Relaxed structures from a DFT study of W on Hf's site next to interstitial O in HfZrO4 (Pc); polar orthorhombic phase, Hf and Zr in alternate (001) planes, at a 3-fold site of O

They can include metastable forms, forms that only their symmetry keeps from distorting, and reference structures, such as a clean host or a free molecule. Many lattices were held, and may come from another functional. Learned potentials proposed many of the starting structures, and made any amorphous part.

A supercell with the defect (15 Hf, 65 O, 1 W and 16 Zr atoms), relaxed in r2SCAN:
97
Lattice="10.5309 0 -0.0159 -0.0154 5.0511 10.1562 5.2654 -10.1022 -0.008" pbc="T T T"
Hf 10.731 -8.921 0.035
Hf 5.438 -3.869 0.006
Hf 10.724 -3.856 -0.016
Hf 2.81 -1.17 0.007
Hf 8.104 -1.161 -0.005
O 6.686 -5.256 1.23
O 11.969 -5.255 1.249
O 9.33 -4.911 1.195
O 9.368 0.179 1.236
O 4.067 -4.866 1.268
O 1.434 -0.208 1.288
O 6.716 -0.205 1.29
O 4.049 0.191 1.282
O 6.073 -7.879 1.662
O 13.877 -7.218 1.717
O 8.625 -2.275 1.7
O 8.602 -7.246 1.808
O 5.937 -2.909 1.833
O 11.211 -2.932 1.838
O 3.311 -2.179 1.818
O 11.243 -7.948 1.855
Zr 5.123 -6.282 2.434
Zr 10.385 -6.238 2.507
Zr 7.742 -3.893 2.474
Zr 13.009 -3.89 2.53
Zr 2.457 1.148 2.524
Zr 5.096 -1.195 2.557
Zr 10.33 -1.207 2.591
Zr 7.81 1.194 2.601
O 8.718 -0.317 3.56
O 9.867 1.83 3.667
O 6.495 -5.349 3.789
O 11.76 -5.26 3.822
O 3.863 -5.049 3.818
O 9.134 -4.851 3.781
O 3.751 0.164 3.834
O 6.31 -0.158 3.875
O 1.083 -0.096 3.896
O 7.131 -2.929 4.3
O 12.432 -2.857 4.335
O 9.787 -7.232 4.355
O 4.49 -2.261 4.355
O 9.792 -2.241 4.427
O 1.899 2.173 4.54
O 7.266 2.189 4.461
Hf 5.409 -3.955 5.035
Hf 8.103 -6.147 5.085
Hf 10.71 -3.882 5.052
Hf 7.943 -1.279 5.085
Hf 2.771 -1.175 5.094
Hf 5.41 1.203 5.107
Hf 13.29 -6.19 5.195
W 10.769 1.438 5.202
O 15.329 -6.896 5.469
O 9.432 0.334 6.078
O 6.686 -5.192 6.331
O 9.302 -4.826 6.326
O 11.956 -0.079 6.295
O 4.072 0.196 6.342
O 11.908 -5.204 6.357
O 14.496 -4.689 6.355
O 6.716 -0.134 6.362
O 5.986 -2.828 6.79
O 11.23 -2.835 6.867
O 3.273 -2.076 6.941
O 8.605 -2.089 6.929
O 5.888 2.186 6.926
O 3.294 2.932 6.915
O 11.236 2.062 7.092
O 8.385 3.041 7.156
Zr 10.356 -6.195 7.645
Zr 15.576 -6.211 7.554
Zr 7.738 -3.842 7.614
Zr 12.993 -3.819 7.639
Zr 5.127 -1.186 7.611
Zr 10.395 -1.134 7.557
Zr 2.542 1.193 7.665
Zr 7.679 1.24 7.671
O 9.128 0.192 8.795
O 6.497 -5.249 8.871
O 11.748 -5.217 8.909
O 9.12 -4.841 8.899
O 14.398 -4.847 8.878
O 6.489 -0.179 8.899
O 11.773 -0.201 8.873
O 3.889 0.196 8.915
O 7.172 -2.852 9.373
O 4.544 -2.207 9.4
O 9.833 -2.177 9.434
O 9.829 2.867 9.429
O 12.436 -2.861 9.462
O 1.948 2.159 9.514
O 7.147 2.18 9.493
O 4.535 2.878 9.452
Hf 5.435 -3.905 10.126
Hf 8.088 -1.193 10.113
Hf 13.334 -1.172 10.122

A supercell with the defect (15 Hf, 65 O, 1 W and 16 Zr atoms), relaxed in HSE06:
97
Lattice="10.5309 0 -0.0159 -0.0154 5.0511 10.1562 5.2654 -10.1022 -0.008" pbc="T T T"
Hf 10.731 -8.915 0.042
Hf 5.43 -3.864 0.021
Hf 10.726 -3.846 -0.002
Hf 2.81 -1.175 0.014
Hf 8.104 -1.163 0.006
O 6.696 -5.246 1.24
O 9.341 -4.921 1.2
O 9.379 0.166 1.239
O 11.981 -5.244 1.259
O 4.078 -4.881 1.278
O 1.447 -0.195 1.291
O 6.726 -0.19 1.292
O 4.061 0.179 1.286
O 6.079 -7.869 1.658
O 13.89 -7.234 1.711
O 8.633 -2.285 1.694
O 11.256 -7.931 1.841
O 8.613 -7.262 1.796
O 5.947 -2.894 1.827
O 11.224 -2.915 1.827
O 3.324 -2.198 1.802
Zr 5.123 -6.287 2.443
Zr 10.38 -6.241 2.517
Zr 7.739 -3.89 2.485
Zr 13.006 -3.889 2.541
Zr 2.454 1.149 2.531
Zr 5.089 -1.197 2.566
Zr 10.322 -1.206 2.6
Zr 7.807 1.195 2.606
O 8.708 -0.318 3.559
O 9.87 1.838 3.681
O 6.481 -5.336 3.791
O 11.744 -5.245 3.824
O 3.851 -5.059 3.821
O 9.118 -4.868 3.782
O 3.732 0.143 3.83
O 1.065 -0.085 3.897
O 6.298 -0.145 3.874
O 9.781 -7.246 4.341
O 7.123 -2.919 4.292
O 12.424 -2.848 4.324
O 4.484 -2.272 4.34
O 9.781 -2.258 4.399
O 7.26 2.201 4.442
O 1.893 2.175 4.525
Hf 5.409 -3.95 5.044
Hf 8.1 -6.156 5.094
Hf 10.708 -3.876 5.06
Hf 7.945 -1.282 5.087
Hf 2.771 -1.182 5.105
Hf 5.415 1.208 5.119
Hf 13.291 -6.196 5.205
W 10.771 1.441 5.202
O 15.33 -6.901 5.473
O 9.47 0.321 6.068
O 6.695 -5.182 6.334
O 9.31 -4.836 6.33
O 11.976 -0.07 6.302
O 4.089 0.186 6.35
O 11.918 -5.195 6.363
O 14.505 -4.7 6.364
O 6.737 -0.122 6.37
O 5.998 -2.813 6.781
O 11.245 -2.818 6.852
O 3.291 -2.093 6.931
O 8.622 -2.104 6.91
O 5.899 2.204 6.915
O 3.307 2.917 6.902
O 11.254 2.075 7.067
O 8.391 3.026 7.15
Zr 15.571 -6.218 7.553
Zr 7.734 -3.837 7.619
Zr 12.993 -3.82 7.643
Zr 5.125 -1.19 7.622
Zr 10.395 -1.136 7.568
Zr 10.35 -6.194 7.651
Zr 2.539 1.194 7.673
Zr 7.665 1.25 7.695
O 9.107 0.176 8.788
O 6.48 -5.234 8.869
O 11.734 -5.205 8.909
O 9.104 -4.852 8.897
O 14.384 -4.858 8.881
O 6.467 -0.163 8.907
O 11.758 -0.187 8.878
O 3.871 0.184 8.921
O 12.427 -2.85 9.446
O 7.163 -2.838 9.356
O 4.536 -2.216 9.389
O 9.824 -2.185 9.42
O 4.524 2.867 9.435
O 9.818 2.854 9.413
O 1.937 2.172 9.497
O 7.132 2.192 9.49
Hf 5.433 -3.902 10.131
Hf 8.088 -1.198 10.123
Hf 13.33 -1.178 10.133

A supercell with the defect (15 Hf, 65 O, 1 W and 16 Zr atoms), relaxed in PBEsol:
97
Lattice="10.5309 0 -0.0159 -0.0154 5.0511 10.1562 5.2654 -10.1022 -0.008" pbc="T T T"
Hf 10.731 -8.919 0.034
Hf 5.437 -3.869 0.006
Hf 10.724 -3.856 -0.017
Hf 2.811 -1.169 0.006
Hf 8.105 -1.16 -0.004
O 6.683 -5.26 1.236
O 9.328 -4.912 1.202
O 9.369 0.175 1.243
O 11.968 -5.255 1.255
O 4.065 -4.866 1.274
O 1.433 -0.209 1.295
O 6.716 -0.203 1.297
O 4.049 0.189 1.288
O 6.073 -7.881 1.669
O 13.882 -7.223 1.713
O 8.629 -2.278 1.699
O 8.607 -7.252 1.802
O 5.942 -2.906 1.83
O 11.214 -2.929 1.834
O 3.316 -2.183 1.814
O 11.248 -7.944 1.852
Zr 5.119 -6.281 2.433
Zr 10.382 -6.237 2.506
Zr 7.739 -3.896 2.47
Zr 13.006 -3.891 2.528
Zr 2.455 1.145 2.525
Zr 5.094 -1.194 2.556
Zr 10.329 -1.206 2.592
Zr 7.809 1.195 2.602
O 8.718 -0.316 3.561
O 9.86 1.832 3.67
O 6.491 -5.35 3.791
O 11.758 -5.26 3.824
O 3.861 -5.05 3.819
O 9.133 -4.848 3.782
O 3.754 0.165 3.838
O 6.312 -0.163 3.88
O 1.084 -0.096 3.9
O 9.788 -7.229 4.347
O 7.132 -2.935 4.294
O 12.432 -2.86 4.327
O 4.491 -2.26 4.349
O 9.791 -2.238 4.421
O 1.902 2.175 4.525
O 7.262 2.186 4.453
Hf 5.409 -3.958 5.032
Hf 10.71 -3.881 5.05
Hf 8.104 -6.146 5.083
Hf 7.939 -1.282 5.085
Hf 2.772 -1.178 5.093
Hf 5.409 1.204 5.106
Hf 13.288 -6.193 5.195
W 10.775 1.439 5.204
O 15.324 -6.894 5.477
O 9.434 0.328 6.086
O 6.684 -5.193 6.337
O 9.301 -4.825 6.333
O 11.958 -0.075 6.301
O 11.907 -5.202 6.365
O 14.495 -4.689 6.362
O 6.714 -0.133 6.371
O 4.073 0.195 6.35
O 5.99 -2.825 6.786
O 11.236 -2.827 6.86
O 3.279 -2.08 6.939
O 8.608 -2.095 6.929
O 5.892 2.191 6.922
O 3.3 2.927 6.908
O 11.246 2.074 7.085
O 8.388 3.035 7.153
Zr 10.352 -6.193 7.644
Zr 15.57 -6.207 7.554
Zr 7.734 -3.843 7.612
Zr 12.989 -3.82 7.637
Zr 5.125 -1.186 7.609
Zr 10.391 -1.129 7.551
Zr 2.542 1.193 7.665
Zr 7.674 1.239 7.675
O 9.125 0.192 8.798
O 6.495 -5.248 8.873
O 11.745 -5.217 8.912
O 9.117 -4.84 8.902
O 14.395 -4.845 8.882
O 6.486 -0.179 8.903
O 11.769 -0.199 8.874
O 3.887 0.195 8.918
O 7.171 -2.855 9.371
O 4.545 -2.204 9.396
O 9.834 -2.174 9.425
O 4.533 2.879 9.443
O 9.827 2.868 9.421
O 12.436 -2.863 9.456
O 1.948 2.157 9.508
O 7.146 2.179 9.491
Hf 5.436 -3.904 10.127
Hf 8.091 -1.195 10.111
Hf 13.334 -1.172 10.12

A supercell with the defect (15 Hf, 65 O, 1 W and 16 Zr atoms), relaxed in RPBE:
97
Lattice="10.5309 0 -0.0159 -0.0154 5.0511 10.1562 5.2654 -10.1022 -0.008" pbc="T T T"
Hf 10.728 -8.923 0.024
Hf 5.445 -3.869 -0.008
Hf 2.81 -1.169 0
O 6.673 -5.265 1.223
O 11.954 -5.268 1.243
O 9.316 -4.901 1.193
O 9.352 0.195 1.235
O 4.053 -4.851 1.261
O 1.415 -0.222 1.288
O 6.701 -0.22 1.288
O 4.032 0.203 1.279
O 6.071 -7.881 1.667
O 13.862 -7.207 1.731
O 8.618 -2.269 1.711
O 8.593 -7.237 1.829
O 3.297 -2.166 1.843
O 11.23 -7.964 1.875
O 5.928 -2.919 1.85
O 11.199 -2.946 1.86
Zr 5.118 -6.277 2.419
Zr 10.381 -6.237 2.496
Zr 7.74 -3.897 2.462
Zr 13.005 -3.897 2.518
Zr 5.093 -1.192 2.545
Zr 2.453 1.144 2.517
Zr 10.331 -1.203 2.58
Zr 7.803 1.189 2.587
O 8.729 -0.308 3.559
O 15.141 -8.271 3.653
O 6.501 -5.37 3.779
O 11.772 -5.28 3.81
O 3.871 -5.041 3.806
O 9.144 -4.834 3.771
O 3.767 0.185 3.828
O 6.321 -0.175 3.866
O 1.101 -0.114 3.887
O 7.153 -2.954 4.312
O 9.804 -7.209 4.37
O 12.456 -2.885 4.35
O 4.509 -2.239 4.369
O 9.815 -2.213 4.449
O 7.279 2.165 4.471
O 1.918 2.156 4.553
Hf 5.407 -3.958 5.023
Hf 10.711 -3.885 5.039
Hf 8.103 -6.142 5.077
Hf 7.942 -1.281 5.081
Hf 2.771 -1.174 5.079
Hf 5.408 1.201 5.092
Hf 13.288 -6.195 5.182
W 10.77 1.438 5.204
O 15.34 -6.884 5.47
O 9.401 0.348 6.088
O 6.678 -5.197 6.333
O 9.292 -4.812 6.325
O 14.484 -4.677 6.348
O 11.936 -0.089 6.292
O 4.054 0.207 6.336
O 11.895 -5.218 6.352
O 6.697 -0.145 6.357
O 5.975 -2.838 6.808
O 11.216 -2.847 6.886
O 5.879 2.172 6.944
O 3.281 2.944 6.937
O 3.258 -2.063 6.959
O 8.591 -2.074 6.953
O 11.22 2.055 7.12
O 8.383 3.047 7.167
Zr 10.392 -1.128 7.544
Zr 10.354 -6.195 7.636
Zr 15.577 -6.2 7.553
Zr 7.737 -3.842 7.606
Zr 12.986 -3.821 7.627
Zr 5.122 -1.181 7.596
Zr 7.687 1.23 7.649
Zr 2.539 1.19 7.655
O 9.143 0.211 8.79
O 6.51 -5.264 8.864
O 11.758 -5.232 8.899
O 9.132 -4.825 8.891
O 14.408 -4.83 8.867
O 6.505 -0.196 8.885
O 11.783 -0.216 8.862
O 3.902 0.213 8.902
O 7.192 -2.876 9.389
O 4.564 -2.184 9.411
O 9.852 -2.156 9.446
O 9.851 2.893 9.446
O 12.454 -2.884 9.476
O 1.97 2.135 9.532
O 7.172 2.157 9.5
O 4.557 2.903 9.472
Hf 5.438 -3.904 10.117
Hf 8.089 -1.192 10.103
Hf 13.336 -1.17 10.108
Hf 10.707 1.191 10.13
Hf 8.089 3.89 10.139
